{"formula": "Mn₄YSi₂", "sg": "Cmmm", "case": "(110) slab, 14.7 Å thick film", "xc": "r²SCAN+rVV10", "D(E) averaged from about 0.2 eV below to about 0.2 eV above E_F [states/eV per atom]": 0.771}
{"formula": "TiMnGe", "sg": "Ima2", "case": "Hf substituting for Ti (11-fold site), 1 in 12", "xc": "r²SCAN", "remark": "doubtful", "energy of substitution [eV]": -0.07}
{"formula": "Y6IrO12", "sg": "R-3", "xc": "DD-PBE0", "calculated largest E_g near the Fermi energy [eV]": 2.812, "calculated ε(lowest unoccupied) − ε(highest occupied) [eV]": 2.210, "maximum atom-resolved spin moment [Bohr magnetons]": 1.452}
{"formula": "Zn₄SrSi₃", "sg": "P4/mmm", "case": "Ba substituting for Sr (Ba_Sr), 1 out of 4", "xc": "r²SCAN-L", "D(E) averaged from about 0.4 eV below to about 0.4 eV above E_F [states/eV per atom]": 0.219}
{"formula": "NbZr₃C₄", "sg": "Cmmm", "case": "Hf substituting for Zr (Hf_Zr) (site 1 of 2), 1 out of 12", "xc": "GGA-PBEsol", "D(E) averaged from about 0.4 eV below to about 0.4 eV above E_F [states/eV per atom]": 0.255}
{"formula": "ZnRh₂Ta", "sg": "I4/mmm", "case": "(100) slab, 6.1 Å thick film", "xc": "WC", "calculated band gap [eV]": 0.00}
{"formula": "CdZn5S2Se4", "sg": "P1", "case": "Fe substituting for Zn (site 5 of 5), 1 in 10", "xc": "r²SCAN", "M_tot per cell [Bohr magnetons]": 4.001, "maximum atom-resolved spin moment [Bohr magnetons]": 3.456}
{"formula": "Zn₂Ni₃W", "sg": "P4/mmm", "case": "(101) slab, 7.7 Å thick film", "xc": "HSE", "calculated band gap [eV]": 0.00}
{"formula": "CaAgAsO4", "sg": "I-4", "case": "(100) surface, 8.4 Å film", "xc": "GGA-PBEsol", "calculated minimum direct band gap [eV]": 1.951}
{"formula": "Pd₃Co", "sg": "I4/mmm", "case": "Pt substituting for Pd (Pt_Pd) (site 2 of 2), 1 out of 24", "xc": "r²SCAN", "maximum atom-resolved spin moment [Bohr magnetons]": 2.339}
{"formula": "Zn₂Sc₆CS", "sg": "C2/m", "xc": "HSE", "ΔH_f [eV atom⁻¹]": -0.74}
{"formula": "Zn₃BeS₂Se₂", "sg": "R3m", "xc": "r²SCAN+D3(BJ)-ATM", "mean atomic volume [Å3/atom]": 19.5}
{"formula": "NbTa₂N₃", "sg": "P6₃/mmc", "case": "Sb substituting for Ta (Sb_Ta), 1 out of 16", "xc": "r²SCAN", "unit-cell parameter a [Å]": 2.925, "length of lattice vector c [Å]": 17.72, "average of the 6 shortest interatomic distances from the doping site [Å]": 2.444, "relative change in volume per atom [%]": 1.500}
{"formula": "CdVI₄", "sg": "C2/m", "xc": "HSE12s", "calculated band gap [eV]": 2.69}
{"formula": "Sc5Pd4Si6", "sg": "C2/m", "case": "Mg substituting for Sc (12-fold site), 1 in 10", "xc": "GGA-PBEsol", "energy of substitution [eV]": 1.77}
{"formula": "In3GaTeS3", "sg": "Pm", "case": "neutral S-on-Te antisite, 32-atom cell", "xc": "HSE", "calculated largest E_g near the Fermi energy [eV]": 1.972, "calculated ε(lowest unoccupied) − ε(highest occupied) [eV]": 1.972}
{"formula": "TaMg₂N₃", "sg": "C2/m", "case": "(010) slab, 4.6 Å thick film", "xc": "optPBE-vdW", "surface energy γ [J/m2]": 3.52}
{"formula": "Ga₄CuAu₃Sr₂", "sg": "C222", "case": "Ge substituting for Ga (Ge_Ga) (site 1 of 3), 1 out of 12", "xc": "r²SCAN", "energy of substitution [eV]": 0.32}
{"formula": "Mn₃MoTi₂", "case": "(110)-oriented slab, thickness of about 8 Å, with substitution of the outermost Mn by Co", "xc": "r²SCAN", "WF [eV]": 4.47}
{"formula": "In₈Se", "sg": "I4/mmm", "case": "(110) slab, 16.0 Å thick film", "xc": "vdW-DF3-opt2", "remark": "doubtful: it includes the strain energy of another functional's geometry", "surface energy γ [J/m2]": 0.42}
{"formula": "Al₃GaN₄", "sg": "P4̄m2", "case": "Hg substituting for Al (Hg_Al) (site 2 of 2), 1 out of 24", "xc": "TM", "M_tot per cell [Bohr magnetons]": 1, "maximum atom-resolved spin moment [Bohr magnetons]": 0.124}
{"formula": "Pt₄HfS₄Se₆", "sg": "C2/m", "case": "neutral S vacancy (V_S) (next to 2 Hf and 1 Pt), supercell size: 30 atoms", "xc": "r²SCAN+D3(BJ)", "average outward breathing displacement of the defect's nearest neighbours [Å]": -0.023, "maximum atomic displacement in the host lattice [Å]": 0.319}
{"formula": "K₂HOBr", "sg": "P2₁/m", "case": "(100) slab, 19.0 Å thick film", "xc": "PBE0@PBE", "calculated minimum direct band gap [eV]": 5.705}
{"formula": "β-Nb₂C", "case": "(112̄0) slab, 10.8 Å thick film", "xc": "rev-vdW-DF2", "D(E) averaged from about 0.2 eV below to about 0.2 eV above E_F [states/eV per atom]": 0.678}
{"formula": "ZrHfCSi", "sg": "P4/mmm", "case": "(110) slab, 12.5 Å thick film", "xc": "optB86b-vdW", "D(E) averaged from about 0.2 eV below to about 0.2 eV above E_F [states/eV per atom]": 0.231}
{"formula": "InZnCa", "sg": "P6̄2m", "xc": "HSE", "D(E) averaged from about 0.2 eV below to about 0.2 eV above E_F [states/eV per atom]": 0.446}
{"formula": "Bi₄AuPd₂", "sg": "R3̄m", "case": "neutral Pd-on-Au antisite defect (Pd_Au), supercell size: 28 atoms", "xc": "HISS", "D(E) averaged from about 0.4 eV below to about 0.4 eV above E_F [states/eV per atom]": 0.347}
{"formula": "Co₁₀RhRuMo₂W₂", "sg": "Imm2", "xc": "PET-OMat-S (machine-learned potential)", "ΔH_f [eV atom⁻¹]": -0.08}
{"formula": "NbIr", "sg": "P4/mmm", "xc": "MS-B86bl", "D(E) averaged from about 0.2 eV below to about 0.2 eV above E_F [states/eV per atom]": 0.779, "mean Fermi speed [10⁵ m/s]": 6.317}
{"formula": "Zn₂Cd₃Te₅", "sg": "I4̄m2", "xc": "PET-MAD-S 1.6 (machine-learned potential)", "ΔH_f [eV atom⁻¹]": -0.58}
{"formula": "spinel In₂CdO₄", "xc": "DD-RSH-CAM", "calculated largest E_g near the Fermi energy [eV]": 3.637, "calculated ε(lowest unoccupied) − ε(highest occupied) [eV]": 3.637}
{"formula": "Pt₃Ti₄Ta", "sg": "Cmmm", "xc": "r²SCAN", "ΔH_f [eV atom⁻¹]": -0.71}